| formula | symmetry | system | functional | remark | maximum zone-center phonon frequency (no LO-TO splitting) [cm^-1] |
|---|---|---|---|---|---|
| ZnNiTe | No. 129 | - | HSE06 hybrid DFT | without LO-TO splitting | 190 |
| AgCu2Al | Ama2 | - | DFT (PBEsol) | without LO-TO splitting | 292 |
| TaLuN2 | No. 194 | - | r2SCAN meta-GGA | without LO-TO splitting | 678 |
| Ti4RhAu3 | I4/mmm | - | r2SCAN meta-GGA | without LO-TO splitting | 276 |
| Sr2NiCu | R3m | - | HSE06 hybrid DFT | without LO-TO splitting | 189 |
| ZnHgCd2Se4 | No. 8 | (001) plane strained biaxially by +1.6% | DFT (PBEsol) | without LO-TO splitting | 202 |
| W2TiB2 | P4/mbm | - | SevenNet-0 (machine-learned potential) | without LO-TO splitting | 575 |
| Mn2C | No. 58 | - | MACE-MPA-0 (machine-learned potential) | without LO-TO splitting | 586 |
| GaIrGe | No. 216 | - | SevenNet-l3i5 (machine-learned potential) | without LO-TO splitting | 177 |
| MgIrCuAl | F-43m | - | rev-vdW-DF2 | without LO-TO splitting | 332 |
| Sr2TeBr2 | No. 166 | +2.25% [0001] uniaxial strain, lateral dimensions fixed | rev-vdW-DF2 | without LO-TO splitting | 158 |
| Sr2NaNSe | No. 123 | - | DFT (PBEsol) | doubtful: two programs disagree under PBEsol; without LO-TO splitting | 450 |
| AlGa3PAs3 | No. 25 | (001) plane strained biaxially by +3% | r2SCAN meta-GGA | without LO-TO splitting | 398 |
| CdAlAsS | R3m | - | DFT (PBEsol) | without LO-TO splitting | 407 |
| Cs2MgSnTe4 | I-42m | - | r2SCAN meta-GGA | without LO-TO splitting | 247 |
| Mo2W2Se7S | Cm | -1.5% uniaxial strain along [001], other dimensions held | PET-MAD-S 1.6+D3(BJ) (machine-learned potential) | without LO-TO splitting | 402 |